1. a free-standing (001) film of 8 cation layers cut from tetragonal (P42/nmc) ZrO2, indexed on a 3.6 × 3.6 × 5.2 Å cell, with 2 × (O replaced by 2 F) on each face per 26 Å² cell: r2SCAN+rVV10 (remark: not checked against measurements; the film left that phase as it relaxed, and what it became depends on the search; the k-mesh can miss a band edge) ionisation energy (mean of both faces) 8.60 eV, electron affinity (mean of both faces) 4.13 eV, calculated band gap (counting any surface states) 4.47 eV